Crystal; Case; Method; Result
an isolated pair of neutral Al and Cr atoms; lowest electronic state found; scalar-relativistic r2SCAN; "highest occupied orbital energy (1 Å apart) -3.37 eV; highest occupied orbital energy (1.1 Å apart) -3.46 eV; highest occupied orbital energy (1.2 Å apart) -3.63 eV; highest occupied orbital energy (1.3 Å apart) -3.93 eV; highest occupied orbital energy (1.4 Å apart) -3.76 eV; highest occupied orbital energy (1.5 Å apart) -3.64 eV"
chromium–tin neutral-atom pair in isolation; lowest-energy electronic state found; scalar-relativistic r2SCAN; "highest occupied orbital energy (2.2 Å apart) -4.24 eV; highest occupied orbital energy (2.4 Å apart) -4.26 eV"
silver–tungsten neutral-atom pair in isolation; lowest-energy electronic state found; scalar-relativistic r2SCAN; "highest occupied orbital energy (0.4 Å apart) -5.01 eV; highest occupied orbital energy (0.45 Å apart) -4.12 eV; highest occupied orbital energy (0.5 Å apart) -3.74 eV; highest occupied orbital energy (0.6 Å apart) -4.37 eV; highest occupied orbital energy (0.7 Å apart) -4.36 eV; highest occupied orbital energy (0.8 Å apart) -3.96 eV"
an isolated pair of neutral Cd and In atoms; lowest electronic state found; scalar-relativistic r2SCAN; "highest occupied orbital energy (0.8 Å apart) -5.54 eV; highest occupied orbital energy (0.9 Å apart) -6.92 eV; highest occupied orbital energy (1 Å apart) -6.44 eV; highest occupied orbital energy (1.1 Å apart) -5.20 eV; highest occupied orbital energy (1.2 Å apart) -5.08 eV; highest occupied orbital energy (1.3 Å apart) -5.30 eV"
an isolated pair of neutral H and I atoms; lowest electronic state found; scalar-relativistic r2SCAN; "highest occupied orbital energy (0.05 Å apart) -8.49 eV; highest occupied orbital energy (0.07 Å apart) -8.46 eV; highest occupied orbital energy (0.1 Å apart) -8.41 eV; highest occupied orbital energy (0.125 Å apart) -8.40 eV; highest occupied orbital energy (0.15 Å apart) -8.39 eV; highest occupied orbital energy (0.2 Å apart) -8.33 eV"
nitrogen–potassium neutral-atom pair in isolation; lowest-energy electronic state found; scalar-relativistic r2SCAN; "highest occupied orbital energy (1.4 Å apart) -4.55 eV; highest occupied orbital energy (1.5 Å apart) -4.37 eV; highest occupied orbital energy (1.6 Å apart) -4.21 eV; highest occupied orbital energy (1.8 Å apart) -3.27 eV; highest occupied orbital energy (2 Å apart) -2.80 eV; highest occupied orbital energy (2.2 Å apart) -2.45 eV"
neon–bromine neutral-atom pair in isolation; lowest-energy electronic state found; scalar-relativistic r2SCAN; "highest occupied orbital energy (1 Å apart) -3.43 eV; highest occupied orbital energy (1.1 Å apart) -3.34 eV; highest occupied orbital energy (1.2 Å apart) -3.32 eV; highest occupied orbital energy (1.3 Å apart) -3.41 eV; highest occupied orbital energy (1.4 Å apart) -3.74 eV; highest occupied orbital energy (1.5 Å apart) -4.37 eV"
an isolated pair of neutral H and Ni atoms; lowest electronic state found; scalar-relativistic r2SCAN; "highest occupied orbital energy (0.25 Å apart) -5.64 eV; highest occupied orbital energy (0.3 Å apart) -5.68 eV; highest occupied orbital energy (0.35 Å apart) -5.74 eV; highest occupied orbital energy (0.4 Å apart) -5.79 eV; highest occupied orbital energy (0.45 Å apart) -5.84 eV; highest occupied orbital energy (0.5 Å apart) -5.87 eV"
tin–lead neutral-atom pair in isolation; lowest-energy electronic state found; scalar-relativistic r2SCAN; "highest occupied orbital energy (0.4 Å apart) -4.21 eV; highest occupied orbital energy (0.45 Å apart) -3.58 eV; highest occupied orbital energy (0.5 Å apart) -3.42 eV; highest occupied orbital energy (0.6 Å apart) -3.89 eV; highest occupied orbital energy (0.7 Å apart) -2.59 eV; highest occupied orbital energy (0.8 Å apart) -1.55 eV"
an isolated pair of neutral Ne and Cl atoms; lowest electronic state found; scalar-relativistic r2SCAN; "highest occupied orbital energy (1.5 Å apart) -5.16 eV; highest occupied orbital energy (1.6 Å apart) -6.17 eV; highest occupied orbital energy (1.8 Å apart) -7.79 eV; highest occupied orbital energy (2 Å apart) -8.02 eV; highest occupied orbital energy (2.2 Å apart) -8.18 eV; highest occupied orbital energy (2.4 Å apart) -8.29 eV"
barium–lanthanum neutral-atom pair in isolation; lowest-energy electronic state found; scalar-relativistic r2SCAN; "highest occupied orbital energy (1.4 Å apart) -3.33 eV; highest occupied orbital energy (1.5 Å apart) -3.56 eV; highest occupied orbital energy (1.6 Å apart) -3.42 eV; highest occupied orbital energy (1.8 Å apart) -3.18 eV; highest occupied orbital energy (2 Å apart) -2.67 eV; highest occupied orbital energy (2.2 Å apart) -2.43 eV"
lithium–cobalt neutral-atom pair in isolation; lowest-energy electronic state found; scalar-relativistic r2SCAN; "highest occupied orbital energy (1.3 Å apart) -4.72 eV; highest occupied orbital energy (1.4 Å apart) -4.59 eV; highest occupied orbital energy (1.5 Å apart) -4.52 eV; highest occupied orbital energy (1.6 Å apart) -4.24 eV; highest occupied orbital energy (1.8 Å apart) -3.68 eV; highest occupied orbital energy (2 Å apart) -3.29 eV"
selenium–barium neutral-atom pair in isolation; lowest-energy electronic state found; scalar-relativistic r2SCAN; "highest occupied orbital energy (1.3 Å apart) -2.69 eV; highest occupied orbital energy (1.4 Å apart) -2.51 eV; highest occupied orbital energy (1.5 Å apart) -2.65 eV; highest occupied orbital energy (1.6 Å apart) -2.69 eV; highest occupied orbital energy (1.8 Å apart) -2.60 eV; highest occupied orbital energy (2 Å apart) -3.16 eV"
fluorine–yttrium neutral-atom pair in isolation; lowest-energy electronic state found; scalar-relativistic r2SCAN; "highest occupied orbital energy (0.15 Å apart) -4.81 eV; highest occupied orbital energy (0.2 Å apart) -4.58 eV; highest occupied orbital energy (0.25 Å apart) -3.94 eV; highest occupied orbital energy (0.3 Å apart) -4.94 eV; highest occupied orbital energy (0.35 Å apart) -5.13 eV; highest occupied orbital energy (0.4 Å apart) -5.06 eV"
silicon–platinum neutral-atom pair in isolation; lowest-energy electronic state found; scalar-relativistic r2SCAN; highest occupied orbital energy (2 Å apart) -5.53 eV
sulfur–zirconium neutral-atom pair in isolation; lowest-energy electronic state found; scalar-relativistic r2SCAN; "highest occupied orbital energy (1.1 Å apart) -3.47 eV; highest occupied orbital energy (1.2 Å apart) -3.29 eV; highest occupied orbital energy (1.3 Å apart) -3.46 eV; highest occupied orbital energy (1.4 Å apart) -3.47 eV; highest occupied orbital energy (1.5 Å apart) -3.38 eV; highest occupied orbital energy (1.6 Å apart) -3.37 eV"